| Formula | Symmetry | Method | Formation energy per atom [eV per atom] |
|---|---|---|---|
| CsPd₄Sb₂ | Cmmm | r²SCAN+rVV10 | -0.40 |
| Ta2NbSi | Pnma | GGA-PBE | -0.36 |
| LiCu₅Si₂ | Pmm2 | r²SCAN | -0.12 |
| LaBC₂N₂ | C2/m | r²SCAN | -0.33 |
| half-Heusler LiCdAs | F-43m | r²SCANh | -0.61 |
| Rb₂TaSbO₆ | Fm3̄m | r²SCAN | -2.24 |
| Li2Al2SiTe6 | Cc | r²SCANh | -0.66 |
| MnRhIr | P4mm | r²SCAN | -0.30 |
| MgTl₃ | Pm3̄m | r²SCAN | 0.04 |
| CsScSe₂ | R3̄m | r²SCAN+rVV10 | -1.86 |
| CrReMn₂H₂ | C2/m | GGA-PBE | 0.02 |
| KZnP | P2₁3 | r²SCAN | -0.49 |